First-principles data

| Compound | Space group | System | Functional | Volume per atom [Å^3/atom] |
|---|---|---|---|---|
| trigonal GaAl₂BP₄ | P3m1 | - | GGA-PBEsol | 18.1 |
| tetragonal Cu₂HgSnS₄ | I4̄2m | -0.75% biaxial strain in the (001) plane | r²SCAN | 21.2 |
| rhombohedral VNbMoP₃ | R3 | -1.6% biaxial strain in the (0001) plane | HSE | 14.0 |
| CsRbNa2Cd2O4 | Cm | - | r²SCAN | 19.0 |
| NbPdGe | P63mc | - | GGA-PBEsol | 15.6 |
| tetragonal Ti₄HfRu | P4/mmm | - | PET-MAD-S 1.6 (machine-learned potential) | 17.3 |
| tetragonal CaZnPN | P4/nmm | - | DFT-LDA | 14.8 |
| hexagonal ZrCo₃Si₂ | P6/mmm | - | r²SCAN | 12.6 |
| monoclinic Sr₂H₄SeS₃ | Cm | - | r2SCAN+D3(BJ) | 22.3 |
| hexagonal MnAu₅ | P6̄2m | at 9 GPa | GGA-PBEsol | 15.8 |
| cubic TaW₂Ru | F4̄3m | - | DFT-LDA | 15.2 |
| monoclinic Cd₂Sn₂P₃Sb | C2 | +1.5% biaxial strain in the (010) plane | PET-OMat-S (machine-learned potential) | 28.9 |
| monoclinic K₂Na₂PbO₄ | C2/m | - | HSE | 16.9 |
| cubic MgSc₂In | Fm3̄m | - | r2SCAN-L | 22.1 |
| trigonal Sc₃Pt₂ | P3̄m1 | - | PET-OMat-S (machine-learned potential) | 20.6 |
| orthorhombic LaZnAl | Imm2 | - | r2SCAN+SOC | 23.0 |